DFT results

When monoclinic (P21/c) Hf0.75Zr0.25O2 with Si on 6.25% of the cation sites (stress-free, one quasi-random Hf23Zr7Si2O64 cell) is calculated with r²SCAN+rVV10, the density is 8.806 g cm⁻³ and the effective polar phonon frequency ω_eff is 350 1/cm.
We ran LAK on r²SCAN geometries on an O atom (bonded to 2 Ga and 1 Zn; 1.67 Å from the defect) at interstitial H (charge +1; as a hydroxyl; nearest metals Ga at 2.4 Å, Ga at 2.5 Å, Ga at 2.6 Å, In at 2.8 Å and Zn at 2.8 Å) in amorphous InGaZnO_x (In/Ga/Zn molar ratio 2/3/1) (remark: such values missed their lab check; a learned potential made the glass) and found that its ¹⁷O QCC (C_Q) is -4.48 MHz.
We ran DFT-PBEsol on the band of the antisymmetric C-H stretch of CH3 bonded to Si (2 modes per cell) at the reacting site after the step SiMe3(NMe2) → SiMe3* + NMe2* on bare W(110) surface (supercell cross-section 1.1 nm²) (remark: such values missed their lab check in r2SCAN+rVV10; the product may have lower forms) and found that its intensity-weighted harmonic frequency ΣI_iω_i/ΣI_i is 3026 1/cm.
When the etch step *Zr + *OH + HF(g) + H2O(g) → *Zr-F + H2O(g) + H2O(g) (HF turning OH into H2O, with H2O as the proton's relay) on hydroxylated monoclinic ZrO2(-111), with 2.3 terminal OH, 2.3 bridging OH and 2.3 H2O per nm² (1.33 nm² cell) is calculated with RPBE//r²SCAN+rVV10 (remark: not checked against measurements; a better way to the gas may need less), the energy to remove the two co-adsorbed product molecules to the gas phase is 0.71 eV.
When the reaction Si(SiH3)4(g) → Si(SiH3)3* + SiH3* (dissociative adsorption) at two bonded surface atoms (bare Si and bare Si) on silicon (110) passivated with hydrogen except at the sites involved (slab area 1.25 nm² per cell) is calculated with r²SCAN+rVV10 (remark: its k-points omit Γ, so the gap may be too wide), the ε_HOMO of the starting slab relative to the vacuum level is -5.14 eV and the lowest unoccupied orbital energy of the unreacted slab on the vacuum scale is -4.16 eV.
We ran HSE06 on r²SCAN geometries on an O atom (bonded to 3 Ga; 3.52 Å from the defect) at an O vacancy holding two H (charge 0; as two H on metals; the missing O was bonded to 3 Ga; nearest metals Ga at 1.7 Å, Ga at 1.9 Å, Ga at 2.1 Å, Zn at 2.9 Å and Ga at 3.0 Å) in amorphous GaZnO_x (Ga/Zn = 5/1) (remark: such values missed their lab check; a learned potential made the glass) and found that its ¹⁷O QCC (C_Q) is 3.76 MHz.
We ran r²SCAN ΔSCF on the O atom (of those within 4 Å) whose 1s level changes most at an O vacancy (charge 0) in amorphous In-Ga-Zn oxide (In:Ga:Zn = 1:4:1) (remark: not checked against measurements; a learned potential made the glass; some sites may ionize in a larger cell; some sites include a lasting rearrangement of the glass) and found that its mean O 1s binding energy of 32 sites minus that of all O atoms in the defect-free film is -0.12 eV, its ΔBE(O 1s) relative to the O mean in the defect-free film (min of 32 sites) is -1.23 eV, its O 1s binding energy minus its mean over O atoms in the defect-free film, highest of 32 sites is 0.91 eV, its site-to-site variation (1σ) in the O 1s core-level shift across 32 sites is 0.53 eV, its average O 1s chemical shift for oxygen bonded to 3 Ga (8 sites, relative to the mean oxygen binding energy in the defect-free film) is 0.08 eV and its O 1s XPS binding energy shift from the oxygen average of the defect-free film, mean of the 8 sites coordinated to 1 In and 2 Ga is 0.05 eV.
We ran DFT-r2SCAN on an H on metal at an O vacancy holding one H (charge -1; with two electrons trapped on metals) in amorphous In-Ga-Zn oxide (In:Ga:Zn = 2:1:3) (remark: such values missed their lab check, which had only other elements; a learned potential made the glass; most sites may ionize in a larger cell; some sites aren't minima in HSE06; some sites include a lasting rearrangement of the glass; most sites are probably less stable than at charge +1) and found that its magnitude of the ²H quadrupole coupling constant C_Q (e²qQ/h), mean of 5 sites bonded to 2 Zn is 0.050 MHz.